crystal; symmetry; system; method; lattice constant a [Å]; lattice constant b [Å]; lattice constant c [Å]; density [g/cm³]; mean distance to the nearest neighbour [Å]; shortest distance from Mg to its first shell of neighbours [Å]
orthorhombic Mg3ZnO4; No. 47; P = 12 GPa; r2SCAN; 2.925; 4.131; 5.844; 4.757; 2.056; 2.039